At the HSE06 level, Be on Si's site in Si2ON2 (Cmc21) shows a zero-phonon line energy E_ZPL for capture of an electron by the defect with charge -1 of 4.59 eV, a lattice relaxation energy for electron capture by the -1 charge state of 1.09 eV, an average phonon energy ⟨ħω⟩ for electron trapping at a defect of charge -1 of 101 meV, a lower bound on the Huang–Rhys factor S for electron capture in charge state -1 of 10.8, a classical ΔE_b for nonradiative electron capture at charge -1 of 2.81 eV and an emission peak energy for radiative electron capture in charge state -1 of 3.50 eV.
At the r²SCAN with HSE06 band edges level, the carbon interstitial (C_{i}) in α-gallium sesquioxide (R-3c) (remark: a lower state may be missing) shows a ZPL (h⁺ capture at q = -1) of 4.03 eV, a relaxation energy E_rel (hole capture, initial charge -1) of 1.38 eV, a ⟨ħω⟩ (h⁺ capture, initial q = -1) of 75 meV, a lower bound on the Huang–Rhys factor S for hole capture in charge state -1 of 18.4, a classical barrier for nonradiative hole capture in charge state -1 of 1.28 eV and an emission linewidth at 300 K for hole capture by the -1 charge state of 0.80 eV.
According to DD-RSH-CAM, a copper substitutional on boron in cubic BAs (F-43m, No. 216) (remark: this method missed its lab check on levels) has a zero-phonon line energy E_ZPL for capture of an electron by the defect with charge 0 of 1.19 eV, a lattice relaxation energy for electron capture by the 0 charge state of 0.15 eV, an average phonon energy ⟨ħω⟩ for electron trapping at a defect of charge 0 of 65 meV, a lower bound on the Huang–Rhys factor S for electron capture in charge state 0 of 2.3, a classical ΔE_b for nonradiative electron capture at charge 0 of 1.81 eV and an emission peak energy for radiative electron capture in charge state 0 of 1.04 eV.
According to DD-RSH-CAM, interstitial As in 4H-SiC (P63mc) (remark: a lower state may be missing; the guest may have taken a host atom's site; this method missed its lab check on levels) has a zero-phonon line energy E_ZPL for capture of an electron by the defect with charge +2 of 1.81 eV, a lattice relaxation energy for electron capture by the +2 charge state of 0.54 eV, an average phonon energy ⟨ħω⟩ for electron trapping at a defect of charge +2 of 73 meV, a lower bound on the Huang–Rhys factor S for electron capture in charge state +2 of 7.4, a classical ΔE_b for nonradiative electron capture at charge +2 of 0.73 eV and an emission peak energy for radiative electron capture in charge state +2 of 1.26 eV.
According to r²SCAN with HSE06 band edges, the carbon interstitial (C_{i}) in ZnSe (zinc monoselenide) (remark: a lower state may be missing) has a zero-phonon line energy E_ZPL for capture of an electron by the defect with charge +1 of 1.48 eV, a lattice relaxation energy for electron capture by the +1 charge state of 0.48 eV, an average phonon energy ⟨ħω⟩ for electron trapping at a defect of charge +1 of 39 meV, a classical ΔE_b for nonradiative electron capture at charge +1 of 0.52 eV and a full width at half maximum of the emission band at 300 K for electron capture at charge +1 of 0.40 eV.
At the HSE06 level, the aluminum interstitial (Al_{i}) in InP (indium monophosphide) (remark: a lower state may be missing; this method missed its lab check on levels) shows a ZPL (h⁺ capture at q = +2) of 0.78 eV, a relaxation energy E_rel (hole capture, initial charge +2) of 0.17 eV, a ⟨ħω⟩ (h⁺ capture, initial q = +2) of 27 meV, a lower bound on the Huang–Rhys factor S for hole capture in charge state +2 of 6.2, a classical barrier for nonradiative hole capture in charge state +2 of 0.57 eV and an E_em (radiative h⁺ capture, initial charge +2) of 0.62 eV.
According to r²SCAN with HSE06 band edges, Mn on Y's site in YAl3N4 (Cm) (an ordered alloy) (remark: this method missed its lab check on levels) has a zero-phonon line energy E_ZPL for capture of an electron by the defect with charge +1 of 1.94 eV, a lattice relaxation energy for electron capture by the +1 charge state of 0.87 eV, an average phonon energy ⟨ħω⟩ for electron trapping at a defect of charge +1 of 75 meV, a lower bound on the Huang–Rhys factor S for electron capture in charge state +1 of 11.6, a classical ΔE_b for nonradiative electron capture at charge +1 of 0.33 eV and a full width at half maximum of the emission band at 300 K for electron capture at charge +1 of 0.64 eV.
At the HSE06 level, a substitutional chlorine atom (Cl_{Si}) in Si (elemental silicon) shows a ZPL (h⁺ capture at q = 0) of 0.80 eV.
According to r²SCAN with HSE06 band edges, tin replacing tellurium (Sn_{Te}) in α-tellurium(IV) oxide (P41212) (remark: a charge may not be stable) has a ZPL (h⁺ capture at q = -1) of 2.36 eV, a relaxation energy E_rel (hole capture, initial charge -1) of 1.09 eV, a ⟨ħω⟩ (h⁺ capture, initial q = -1) of 46 meV, a classical barrier for nonradiative hole capture in charge state -1 of 0.37 eV and an emission linewidth at 300 K for hole capture by the -1 charge state of 0.63 eV.
At the r²SCAN with HSE06 band edges level, copper replacing titanium (Cu_{Ti}) in Pb2ZrTiO6 (lead zirconate titanate 50/50) (R3m) (remark: this method missed its lab check on levels) shows a zero-phonon line energy E_ZPL for capture of an electron by the defect with charge -1 of 2.40 eV, a lattice relaxation energy for electron capture by the -1 charge state of 0.90 eV, an average phonon energy ⟨ħω⟩ for electron trapping at a defect of charge -1 of 64 meV, a classical ΔE_b for nonradiative electron capture at charge -1 of 0.63 eV and a full width at half maximum of the emission band at 300 K for electron capture at charge -1 of 0.61 eV.
According to r²SCAN with HSE06 band edges + a polaron self-interaction correction, La on Ga's site in GaAl7N8 (Cm) (an ordered alloy) has a zero-phonon line energy E_ZPL for capture of an electron by the defect with charge +1 of 4.29 eV, a lattice relaxation energy for electron capture by the +1 charge state of 0.64 eV, an average phonon energy ⟨ħω⟩ for electron trapping at a defect of charge +1 of 68 meV, a lower bound on the Huang–Rhys factor S for electron capture in charge state +1 of 9.4, a classical ΔE_b for nonradiative electron capture at charge +1 of 5.17 eV and a full width at half maximum of the emission band at 300 K for electron capture at charge +1 of 0.53 eV.
At the DD-RSH-CAM level, vanadium replacing indium in ZnInGaO4 (IGZO) (R3m) (remark: this method missed its lab check on levels) shows a ZPL (h⁺ capture at q = 0) of 2.40 eV, a relaxation energy E_rel (hole capture, initial charge 0) of 1.19 eV, a ⟨ħω⟩ (h⁺ capture, initial q = 0) of 66 meV, a lower bound on the Huang–Rhys factor S for hole capture in charge state 0 of 18.1, a classical barrier for nonradiative hole capture in charge state 0 of 0.31 eV and an E_em (radiative h⁺ capture, initial charge 0) of 1.21 eV.
At the HSE06 level, potassium replacing silicon (K_{Si}) in zinc-blende GeSi (remark: not converged with the cell's size) shows a zero-phonon line energy E_ZPL for capture of an electron by the defect with charge +1 of 0.71 eV, a lattice relaxation energy for electron capture by the +1 charge state of 0.07 eV, an emission peak energy for radiative electron capture in charge state +1 of 0.64 eV and a full width at half maximum of the emission band at 300 K for electron capture at charge +1 of 0.14 eV.
According to HSE06, the cobalt interstitial (Co_{i}) in B20 ruthenium monosilicide (remark: an unsure finite-size correction; a lower state may be missing; a charge may not be stable; this method missed its lab check on levels) has a ZPL (h⁺ capture at q = 0) of 0.39 eV, a relaxation energy E_rel (hole capture, initial charge 0) of 0.14 eV, a ⟨ħω⟩ (h⁺ capture, initial q = 0) of 34 meV, a lower bound on the Huang–Rhys factor S for hole capture in charge state 0 of 4.0, a classical barrier for nonradiative hole capture in charge state 0 of 0.12 eV and an E_em (radiative h⁺ capture, initial charge 0) of 0.25 eV.
At the r²SCAN+rVV10 with HSE06 band edges level, interstitial N in ZnTe (F-43m) (remark: a lower state may be missing) shows a zero-phonon line energy E_ZPL for capture of an electron by the defect with charge 0 of 1.30 eV, a lattice relaxation energy for electron capture by the 0 charge state of 0.29 eV, an average phonon energy ⟨ħω⟩ for electron trapping at a defect of charge 0 of 25 meV, a classical ΔE_b for nonradiative electron capture at charge 0 of 0.86 eV and a full width at half maximum of the emission band at 300 K for electron capture at charge 0 of 0.30 eV.
According to HSE06, niobium replacing zirconium (Nb_{Zr}) in polar orthorhombic zirconium(IV) oxide (remark: this method missed its lab check on levels) has a ZPL (h⁺ capture at q = 0) of 3.88 eV, a relaxation energy E_rel (hole capture, initial charge 0) of 1.07 eV, a ⟨ħω⟩ (h⁺ capture, initial q = 0) of 76 meV, a lower bound on the Huang–Rhys factor S for hole capture in charge state 0 of 14.1, a classical barrier for nonradiative hole capture in charge state 0 of 1.86 eV and an E_em (radiative h⁺ capture, initial charge 0) of 2.82 eV.
At the r²SCAN+rVV10 with HSE06 band edges level, carbon replacing selenium (C_{Se}) in 3R-indium(II) selenide (Wyckoff 3a site, 3-fold coordinated by In, mean neighbour distance 2.65 Å) shows a zero-phonon line energy E_ZPL for capture of an electron by the defect with charge 0 of 0.85 eV, a lattice relaxation energy for electron capture by the 0 charge state of 0.09 eV and a full width at half maximum of the emission band at 300 K for electron capture at charge 0 of 0.16 eV.
According to r²SCAN with HSE06 band edges, boron replacing oxygen (B_{O}) in HfZrO4 (hafnium zirconate) (P21) (ordered alloy structure, 2a position with a local environment of 2 Zr, 1 Hf and 1 O, site–neighbour distances averaging 2.21 Å) (remark: a charge may not be stable) has a ZPL (h⁺ capture at q = +2) of 3.61 eV, a relaxation energy E_rel (hole capture, initial charge +2) of 1.23 eV and an emission linewidth at 300 K for hole capture by the +2 charge state of 0.75 eV.
According to r²SCAN+rVV10 with HSE06 band edges, the silicon interstitial (Si_{i}) in h-boron nitride (P63/mmc) (remark: a lower state may be missing) has a zero-phonon line energy E_ZPL for capture of an electron by the defect with charge +1 of 2.93 eV, a lattice relaxation energy for electron capture by the +1 charge state of 1.40 eV, an average phonon energy ⟨ħω⟩ for electron trapping at a defect of charge +1 of 57 meV, a classical ΔE_b for nonradiative electron capture at charge +1 of 0.42 eV and a full width at half maximum of the emission band at 300 K for electron capture at charge +1 of 0.74 eV.
According to r²SCAN with HSE06 band edges, tantalum replacing scandium (Ta_{Sc}) in ScAl7N8 (Cm) (alloy with ordered site occupancies) has a ZPL (h⁺ capture at q = +1) of 3.73 eV, a relaxation energy E_rel (hole capture, initial charge +1) of 0.76 eV, a ⟨ħω⟩ (h⁺ capture, initial q = +1) of 82 meV, a lower bound on the Huang–Rhys factor S for hole capture in charge state +1 of 9.3, a classical barrier for nonradiative hole capture in charge state +1 of 2.89 eV and an emission linewidth at 300 K for hole capture by the +1 charge state of 0.61 eV.
At the r²SCAN with HSE06 band edges level, arsenic replacing oxygen (As_{O}) in quartz (silicon(IV) oxide) (P3221) (remark: this method missed its lab check on levels) shows a ZPL (h⁺ capture at q = -1) of 5.18 eV, a relaxation energy E_rel (hole capture, initial charge -1) of 0.92 eV, a ⟨ħω⟩ (h⁺ capture, initial q = -1) of 86 meV, a lower bound on the Huang–Rhys factor S for hole capture in charge state -1 of 10.7, a classical barrier for nonradiative hole capture in charge state -1 of 4.92 eV and an emission linewidth at 300 K for hole capture by the -1 charge state of 0.69 eV.
According to DD-RSH-CAM, cobalt replacing aluminum (Co_{Al}) in sapphire (aluminum(III) oxide) (remark: this method missed its lab check on levels) has a zero-phonon line energy E_ZPL for capture of an electron by the defect with charge 0 of 5.94 eV, a lattice relaxation energy for electron capture by the 0 charge state of 1.33 eV, an average phonon energy ⟨ħω⟩ for electron trapping at a defect of charge 0 of 92 meV, a lower bound on the Huang–Rhys factor S for electron capture in charge state 0 of 14.4, a classical ΔE_b for nonradiative electron capture at charge 0 of 4.01 eV and an emission peak energy for radiative electron capture in charge state 0 of 4.61 eV.
At the DD-RSH-CAM level, W on Cd's site in zinc-blende CdS (F-43m) shows a ZPL (h⁺ capture at q = +1) of 2.07 eV, a relaxation energy E_rel (hole capture, initial charge +1) of 0.59 eV, a ⟨ħω⟩ (h⁺ capture, initial q = +1) of 36 meV, a lower bound on the Huang–Rhys factor S for hole capture in charge state +1 of 16.3, a classical barrier for nonradiative hole capture in charge state +1 of 0.94 eV and an E_em (radiative h⁺ capture, initial charge +1) of 1.48 eV.
According to r²SCAN with HSE06 band edges, the tantalum interstitial (Ta_{i}) in AlAs (aluminium arsenide) (remark: a lower state may be missing) has a ZPL (h⁺ capture at q = +1) of 1.12 eV, a relaxation energy E_rel (hole capture, initial charge +1) of 0.22 eV, a ⟨ħω⟩ (h⁺ capture, initial q = +1) of 38 meV, a lower bound on the Huang–Rhys factor S for hole capture in charge state +1 of 5.8, a classical barrier for nonradiative hole capture in charge state +1 of 0.92 eV and an emission linewidth at 300 K for hole capture by the +1 charge state of 0.27 eV.